First-principles data

Compound & Theory & Remark & Relative energy of substitutional H, referenced to the most stable H state there [eV] & ΔE(H_i) relative to the most stable H state there [eV] \\
\hline
H diffusion in bulk hcp Ru & RPBE & the same calculation in r2SCAN missed its lab check & 2.27 & 0.00 \\